Simulation summary

Ti<sub>2</sub>TaHfSi<sub>4</sub> (Pmmm) / vdW-DF / density of states within about 0.4 eV of the Fermi level 0.569 states/eV per atom
LaRu4P12 (Im-3), Co substituting for Ru, 1 in 8 / vdW-DF-C09 (remark: doubtful) / density of states within about 0.4 eV of the Fermi level 0.183 states/eV per atom